Simulation summary

r2SCAN meta-GGA gives Co1 Rh5 Ta2 [Pbam] a states at the Fermi level per eV per atom of its element (Ta 5d) of 0.21, a states at the Fermi level per eV per atom of its element (Co 3d) of 0.67 and a states at the Fermi level per eV per atom of its element (Rh 4d) of 0.47.
HSE06 hybrid DFT predicts that Na1 Np1 O4 Rb1 [I4mm] has a calculated band gap of 3.6 eV.
r²SCAN+rVV10 predicts that C28H28N2Ni2O14 [P-1] has a mean Bader basin volume (N) of 13.1 Å³, a mean Bader basin volume (H) of 4.8 Å³, a mean Bader basin volume (Ni) of 8.7 Å³, a mean Bader basin volume (C) of 9.4 Å³ and a mean Bader basin volume (O) of 15.8 Å³.
r²SCAN+U gives orthorhombic praseodymium orthochromite (remark: 4f levels left out; 4f moments left out) a gap slope with pressure of 6.2 meV/GPa, a calculated gap slope with log volume of -1.15 eV, a calculated least direct gap slope with log volume of -0.76 eV, a log moment slope with log volume of 0.24 and a hydrostatic bulk modulus of 187 GPa.
r²SCAN+rVV10 gives As1 Sb1 Sn2 [R3m] a nearest neighbours (Sn–As) of 2.84 Å and a nearest neighbours (Sn–Sb) of 3.05 Å.
r2SCAN meta-GGA predicts that Cu1 Si1 Y1 [P-6m2] has an interband ε2 (3 eV) of 3.9 and an interband ε2 (5 eV) of 10.
r²SCAN+rVV10 predicts that CuBi [Pmma] has a resistivity times mean free path along worst axis of 75.0 ×10⁻¹⁶ Ω m².
r2SCAN meta-GGA gives Pt4 Ta3 [I4/mmm] a bulk modulus of 258 GPa.